First-principles data

Task: estimate the HSE06 result for triclinic NaO12SbV4 (space group P-1, #2).
Answer: calculated smallest direct gap 2.448 eV

Q: What does PBEsol give for rhombohedral Be2Se3Te2Zn3 (space group R3m, #160) (at 1 GPa)?
A: The hole mass (harmonic mean over directions) is 0.292 m_e.

Q: What does SOGGA give for B3Al5As3Sb5 (space group R3m) (remark: doubtful: it includes the strain energy of another functional's geometry)?
A: The energy of formation is 0.21 eV per atom.

Task: estimate the HSE06 result for orthorhombic Co2Pt (space group Cmcm, #63) (ferromagnetic alignment).
Answer: largest spin moment on one atom 2.267 μB